luzonite Ga3AlAs4, (001)-plane biaxial strain: +1.2% by RPBE+D4 → conduction-band effective mass 0.06 m_e
Ge3Si7 [Cm], -2.4% strain along the [010] axis, no transverse cell relaxation by GGA-PBE (remark: doubtful: the gap is so narrow that the bands may be inverted) → conduction-band effective mass 0.25 m_e
Rb5AuSe3 [P-62m], lattice fixed to that of Rb5AgSe3 by GGA-PBE → conduction-band effective mass 0.25 m_e
HfSi5C6 [P3m1] by GFN1-xTB (tight binding) (remark: doubtful) → conduction-band effective mass 8.35 m_e
Pb3Sn2TiO9 [Pm], +1.6% biaxial (001) strain at constant perpendicular cell length by GGA-PBEsol → conduction-band effective mass 0.45 m_e
Sc2GaAl3N6 [C2/m] by GGA-PBE → conduction-band effective mass 0.45 m_e
Li2TaNbO6 [R-3] by GGA-PBEsol → conduction-band effective mass 0.61 m_e
CaZn3O4 [Amm2] by GGA-PBE → conduction-band effective mass 0.23 m_e
SiSn [P3m1], (0001)-plane biaxial strain: -0.5% by LDA → conduction-band effective mass 0.20 m_e
WMoTe4 [P-6m2] by LDA → conduction-band effective mass 0.46 m_e
Cs4Au6S5 [P31m] by PBEsol+D3(BJ) (remark: doubtful: it relaxed to a cell whose proportions differ from the given one's by over 8%) → conduction-band effective mass 0.66 m_e
W3MoSe8 [Pmm2], (010)-plane biaxial strain: +3% by GFN1-xTB (tight binding) → conduction-band effective mass 0.86 m_e
LuAlTa2O8 [P2] by mBJ → conduction-band effective mass 2.19 m_e
PbFCl-type SrFCl by r²SCAN → conduction-band effective mass 0.55 m_e
TiSn3O6 [P4/mmm], lattice fixed to that of TiPb3O6 by RPBE (remark: doubtful) → conduction-band effective mass 0.80 m_e
AsI3 [R-3], +1% [1-100] uniaxial strain by LAK → conduction-band effective mass 0.72 m_e
Nb2MnCoSb2 [R3m] by LDA (remark: doubtful: the gap is so narrow that the bands may be inverted) → conduction-band effective mass 0.29 m_e
Ga4Al2PAs5 [Cm], +3% biaxial strain in the (100) plane, other dimensions held by GGA-PBEsol → conduction-band effective mass 0.04 m_e
WMo3Se3Te5 [P3m1], [1-100], [0001] shear strain component = +1.12% by LDA → conduction-band effective mass 0.47 m_e
AlBP2 [P3m1], (0001)-plane biaxial strain: -2% by GGA-PBE (remark: doubtful) → conduction-band effective mass 0.39 m_e
CuAlI4 [P2/m], at p = 1.5 GPa by PBE+D3(BJ) → conduction-band effective mass 0.50 m_e
ZnPtF6 [R-3], +1% [11-20] uniaxial strain by vdW-DF-cx (remark: doubtful) → conduction-band effective mass 2.92 m_e
MnZrO3 [R-3] by GGA-PBEsol (remark: doubtful) → conduction-band effective mass 2.38 m_e
MgLaYO4 [I4mm], at 6 GPa by GGA-PBEsol → conduction-band effective mass 0.52 m_e